Calculated properties

At the PET-OMat-S (machine-learned potential) level, Hf2ZrMoN4 (P3m1) (+1.2% shear strain between [1-100] and [0001]) shows an energy relative to the unstrained cell of 0.609 meV/atom and a shear stress of 1.371 GPa.
At the PET-OMAD-S+D3(BJ) (machine-learned potential) level, monoclinic Ga₅AlP₆ (Cm) (ε_biax = -2% in the (001) plane) shows an energy relative to the unstrained cell of 9.301 meV/atom and a mean in-plane stress, positive in tension of -3.892 GPa.
At the rev-vdW-DF2 level, Ge2SSe (Pmn21) (+3% biaxial strain in the (010) plane) shows an energy relative to the unstrained cell of 10.31 meV/atom and a mean in-plane stress, positive in tension of 2.378 GPa.
According to MACE-MPA-0 (machine-learned potential), tetragonal BaNi₂AsSb (I4mm) (+4.5% [001] uniaxial strain) has an energy relative to the unstrained cell of 5.596 meV/atom and a uniaxial stress, positive in tension of 1.708 GPa.